Computed values

crystal & symmetry & functional & result \\
\hline
CaFeRuGe2 & I-4m2 & r²SCAN & maximum ρλ over the transport axes 24.7 ×10⁻¹⁶ Ω m²; current spin polarisation P 34 % \\
Sr2Pd3Sb2 & P21/c & r2SCAN+rVV10 & maximum ρλ over the transport axes 161 ×10⁻¹⁶ Ω m² \\
Zr2Rh3Au & P-3m1 & r²SCAN & maximum ρλ over the transport axes 24.8 ×10⁻¹⁶ Ω m² \\
h-HfRuP & - & r²SCAN & maximum ρλ over the transport axes 34.0 ×10⁻¹⁶ Ω m² \\
Nb12AuSn3 & Pmmm & r²SCAN & maximum ρλ over the transport axes 22.7 ×10⁻¹⁶ Ω m²; current spin polarisation P -2 % \\
Ba3Au2 & R-3m & r2SCAN+rVV10 & maximum ρλ over the transport axes 82.7 ×10⁻¹⁶ Ω m² \\
Sc2Rh2Ga3Al & Cm & r²SCAN & maximum ρλ over the transport axes 13.5 ×10⁻¹⁶ Ω m² \\
Sc6C2AsSe3 & C2/m & r²SCAN & maximum ρλ over the transport axes 47.2 ×10⁻¹⁶ Ω m² \\